First-principles data

According to PET-OMat, harmonic, on a structure that the potential relaxed and DFT didn't, monoclinic Co$_{3}$Ag$_{3}$Sb$_{4}$ [Pm] has a lowest optical phonon at Γ (negative if imaginary) by a learned potential of 12 cm⁻¹, a highest phonon at Γ without the LO shift by a learned potential of 257 cm⁻¹, a lowest phonon among the waves that double the cell (negative if imaginary) by a learned potential of 5 cm⁻¹, a most imaginary phonon (negative, or 0 if there is none) by a learned potential of 0 cm⁻¹, a top of the phonon spectrum by a learned potential of 257 cm⁻¹ and a mean phonon frequency by a learned potential of 134 cm⁻¹.
At the PET-MAD, harmonic, on a structure that the potential relaxed and DFT didn't level, monoclinic YAl$_{3}$S$_{6}$ [C2/c] shows a lowest optical phonon at Γ (negative if imaginary) by a learned potential of 83 cm⁻¹, a highest phonon at Γ without the LO shift by a learned potential of 507 cm⁻¹, a lowest phonon among the waves that double the cell (negative if imaginary) by a learned potential of 53 cm⁻¹, a most imaginary phonon (negative, or 0 if there is none) by a learned potential of 0 cm⁻¹, a top of the phonon spectrum by a learned potential of 553 cm⁻¹ and a mean phonon frequency by a learned potential of 259 cm⁻¹.
According to PET-MAD, harmonic, on a structure that the potential relaxed and DFT didn't, monoclinic Y$_{2}$PtO$_{5}$ [C2/m] has a lowest optical phonon at Γ (negative if imaginary) by a learned potential of 112 cm⁻¹, a highest phonon at Γ without the LO shift by a learned potential of 645 cm⁻¹, a lowest phonon among the waves that double the cell (negative if imaginary) by a learned potential of 49 cm⁻¹, a most imaginary phonon (negative, or 0 if there is none) by a learned potential of 0 cm⁻¹, a top of the phonon spectrum by a learned potential of 673 cm⁻¹ and a mean phonon frequency by a learned potential of 346 cm⁻¹.
At the a learned potential, harmonic, on a structure that the potential relaxed and DFT didn't level, orthorhombic Hf$_{5}$Nb$_{3}$ [Immm] shows a lowest optical phonon at Γ (negative if imaginary) by a learned potential of 49 cm⁻¹, a highest phonon at Γ without the LO shift by a learned potential of 197 cm⁻¹, a lowest phonon among the waves that double the cell (negative if imaginary) by a learned potential of 29 cm⁻¹, a most imaginary phonon (negative, or 0 if there is none) by a learned potential of 0 cm⁻¹, a top of the phonon spectrum by a learned potential of 197 cm⁻¹ and a mean phonon frequency by a learned potential of 111 cm⁻¹.
At the PET-OMat, harmonic, on a structure that the potential relaxed and DFT didn't level, orthorhombic BaTiO [Cmcm] shows a lowest optical phonon at Γ (negative if imaginary) by a learned potential of -198 cm⁻¹, a highest phonon at Γ without the LO shift by a learned potential of 540 cm⁻¹, a lowest phonon among the waves that double the cell (negative if imaginary) by a learned potential of -198 cm⁻¹, a most imaginary phonon (negative, or 0 if there is none) by a learned potential of -198 cm⁻¹ and a top of the phonon spectrum by a learned potential of 584 cm⁻¹.
At the PET-OMat, harmonic, on a structure that the potential relaxed and DFT didn't level, AlZrMoS5 [R3m] shows a lowest optical phonon at Γ (negative if imaginary) by a learned potential of 29 cm⁻¹, a highest phonon at Γ without the LO shift by a learned potential of 464 cm⁻¹, a lowest phonon among the waves that double the cell (negative if imaginary) by a learned potential of 14 cm⁻¹, a most imaginary phonon (negative, or 0 if there is none) by a learned potential of 0 cm⁻¹, a top of the phonon spectrum by a learned potential of 464 cm⁻¹ and a mean phonon frequency by a learned potential of 246 cm⁻¹.
According to PET-MAD, harmonic, on a structure that the potential relaxed and DFT didn't, monoclinic Cu$_{3}$GaO$_{6}$ [C2/m] has a lowest optical phonon at Γ (negative if imaginary) by a learned potential of 86 cm⁻¹, a highest phonon at Γ without the LO shift by a learned potential of 760 cm⁻¹, a lowest phonon among the waves that double the cell (negative if imaginary) by a learned potential of 35 cm⁻¹, a most imaginary phonon (negative, or 0 if there is none) by a learned potential of 0 cm⁻¹, a top of the phonon spectrum by a learned potential of 797 cm⁻¹ and a mean phonon frequency by a learned potential of 379 cm⁻¹.
According to PET-MAD, harmonic, on a structure that the potential relaxed and DFT didn't, monoclinic Re$_{2}$RuZn$_{2}$P$_{3}$ [Pm] has a lowest optical phonon at Γ (negative if imaginary) by a learned potential of -28 cm⁻¹, a highest phonon at Γ without the LO shift by a learned potential of 590 cm⁻¹, a lowest phonon among the waves that double the cell (negative if imaginary) by a learned potential of -28 cm⁻¹, a most imaginary phonon (negative, or 0 if there is none) by a learned potential of -28 cm⁻¹ and a top of the phonon spectrum by a learned potential of 590 cm⁻¹.
At the PET-MAD, harmonic, on a structure that the potential relaxed and DFT didn't level, triclinic PtGa$_{2}$SiS$_{6}$ [P$\bar{1}$] shows a lowest optical phonon at Γ (negative if imaginary) by a learned potential of 17 cm⁻¹, a highest phonon at Γ without the LO shift by a learned potential of 606 cm⁻¹, a lowest phonon among the waves that double the cell (negative if imaginary) by a learned potential of 7 cm⁻¹, a most imaginary phonon (negative, or 0 if there is none) by a learned potential of 0 cm⁻¹, a top of the phonon spectrum by a learned potential of 606 cm⁻¹ and a mean phonon frequency by a learned potential of 248 cm⁻¹.
At the PET-MAD, harmonic, on a structure that the potential relaxed and DFT didn't level, trigonal AlSnN [P3m1] shows a lowest optical phonon at Γ (negative if imaginary) by a learned potential of 6 cm⁻¹, a highest phonon at Γ without the LO shift by a learned potential of 826 cm⁻¹, a lowest phonon among the waves that double the cell (negative if imaginary) by a learned potential of 3 cm⁻¹, a most imaginary phonon (negative, or 0 if there is none) by a learned potential of 0 cm⁻¹, a top of the phonon spectrum by a learned potential of 833 cm⁻¹ and a mean phonon frequency by a learned potential of 366 cm⁻¹.
According to PET-MAD, harmonic, on a structure that the potential relaxed and DFT didn't, orthorhombic Ta$_{2}$ON$_{2}$ [Pmn2$_{1}$] has a lowest optical phonon at Γ (negative if imaginary) by a learned potential of 92 cm⁻¹, a highest phonon at Γ without the LO shift by a learned potential of 796 cm⁻¹, a lowest phonon among the waves that double the cell (negative if imaginary) by a learned potential of 55 cm⁻¹, a most imaginary phonon (negative, or 0 if there is none) by a learned potential of 0 cm⁻¹, a top of the phonon spectrum by a learned potential of 797 cm⁻¹ and a mean phonon frequency by a learned potential of 368 cm⁻¹.
At the PET-MAD, harmonic, on a structure that the potential relaxed and DFT didn't level, BaHfAg4 [Pmma] shows a lowest optical phonon at Γ (negative if imaginary) by a learned potential of 3 cm⁻¹, a highest phonon at Γ without the LO shift by a learned potential of 163 cm⁻¹, a lowest phonon among the waves that double the cell (negative if imaginary) by a learned potential of -10 cm⁻¹, a most imaginary phonon (negative, or 0 if there is none) by a learned potential of -10 cm⁻¹ and a top of the phonon spectrum by a learned potential of 175 cm⁻¹.